formula	system	functional	remark	result
reaction RhCp(CO)2* → Rh(cyclo[CCHCHCHCH])(CO)2* + H* on Rh(111) precovered with 1.3 (Cp) per nm²	1.57 nm² cell	RPBE//rev-vdW-DF2	the barrier may be too high, as the path starts above the reactants' lowest state; the clean surface's value is doubtful	coverage-induced shift of the transition-state energy from its clean-surface value, both relative to the gas phase 0.14 eV
cleavage of the Si-N bond in Si(NH2)F2-NHSiH3 (a Si3N4 model cluster) by aqueous F⁻	3 further explicit waters, etchant at 1 mol/L, associative path	LC-ωPBE-D3(BJ)/SMD//B3LYP-D4	this method missed its lab check	Gibbs energy of the seventh transition state relative to the separated reactants (Si-N breaks, 25 °C) 24.0 kJ/mol; relative free energy of the product complex (PC) at 25 °C, with the sum of the isolated reactants set to zero -45.3 kJ/mol
Si4O5N2 with an amorphous structure	reaction Si-O + HF → Si-F + H-O of one molecule with one Si-O bond, at one 1.64 Å bond picked for a low transition state, with the attacked Si bonded to 3 O and 1 N, and the leaving O to 2 Si at an angle of 125° to the bond	r2SCAN on r2SCAN+rVV10 geometries	not checked against measurements; a learned potential made the glass	energy of the unreacted molecule adjacent to the bond vs. the isolated molecule and guest-free glass -0.16 eV
Si(111) covered with adsorbed hydrogen	reaction BCl3(g) + H* → BCl2* + HCl(g) (exchange with a surface group; the two bonds swap partners) at a surface Si atom, 1.15 nm² cell	HSE06-D3(BJ)//r2SCAN+rVV10	its k-points omit Γ, so the gap may be too wide	theoretical band gap of the thin slab before the reaction step (surface states included) 1.68 eV; position of the slab's highest filled level on the vacuum scale prior to the reaction step -5.24 eV; lowest unoccupied eigenvalue of the slab prior to the step (E_vac = 0) -3.56 eV; theoretical gap between the highest occupied and lowest unoccupied levels of the thin slab at the transition state (surface states included) 1.68 eV; theoretical gap between the highest occupied and lowest unoccupied levels of the reacted thin slab (surface states included, any gaseous product removed) 1.68 eV; E_HOMO − E_vac of the slab after the reaction step with any gaseous product removed -5.36 eV
amorphous InGaZnO4 (cooled at 3 K/ps)	Zn atom (bonded to 4 O at 1.96 to 2.13 Å), defect-free, quenched sample 3	r2SCAN	such values missed their lab check; a learned potential made the glass	nuclear quadrupole coupling constant C_Q of ⁶⁷Zn 26.5 MHz; EFG asymmetry parameter η 0.76
wurtzite GaN with 8.33% In on the cation sublattice	(0001) film at +1% biaxial strain, one quasi-random Ga44In4N48 cell	PBEsol	not checked against measurements	a-axis length 3.244 Å; cell parameter c 5.202 Å
first transition state in the aqueous cleavage of the Si-O bond of SiH(OSiH3)2-OSiH3 (a cluster model of hydrogen silsesquioxane) by acid hydrolysis with H3O⁺	3 further explicit waters, etchant at 1 mol/L, associative path; at this point: Si-O forms and H transfer	B3LYP-D4/C-PCM	-	Si(central)–O(leaving) bond length 1.631 Å; imaginary frequency magnitude 473 cm-1; bond-forming Si–O distance 1.990 Å; angle of the bond being formed to the leaving-group bond 91 °
layered Ruddlesden-Popper perovskite Ca2ZrO4	(001) film at -2% biaxial strain, space group Pbca, the ideal Ruddlesden-Popper cell's axes a ≤ b, single domain at 0 K and fixed strain	LDA	not checked against measurements	out-of-plane ε_r between E = −1 and +1 MV/cm 16.4; change in out-of-plane polarization from 0 to 1 MV/cm 1.37 μC/cm²; energy-storage density W at 1 MV/cm normal to the film 0.68 J/cm³